DFT results

1. reaction Ru(C2H5)Cp(CO)2* → Ru(C2H5)Cp(CO)* + CO* on Ru(10-15) precovered with 8.9 CO per nm², supercell area of 1.69 nm²: harmonic transition-state theory on optB88-vdW//rev-vdW-DF2 (remark: the same calculation in rev-vdW-DF2 missed its lab check on clean surfaces' barriers; any barrier to entering the layer is left out; may be too fast, as any rise to the separated fragments isn't counted) log10 of the reaction probability per collision from the gas (300 °C, if the layer doesn't block it) 0.0
2. dissociation of adsorbed (CH$_{3}$)$_{3}$CNH$_{2}$ to adsorbed (CH$_{3}$)$_{3}$CNH and H on Mo(110) with 2.3 preadsorbed acetylacetonate ligands per nm², 1.75 nm² cell, acac: acetylacetonate: harmonic transition-state theory on r2SCAN+rVV10//rev-vdW-DF2 (remark: the same calculation in rev-vdW-DF2 missed its lab check on clean surfaces' barriers; the layer has a lower arrangement that the search missed; the barrier may be too high, as the path starts above the reactants' lowest state; any barrier to entering the layer is left out; may be too fast, as any rise to the separated fragments isn't counted) log10 of the reaction probability per collision from the gas (300 °C, if the layer doesn't block it) -4.1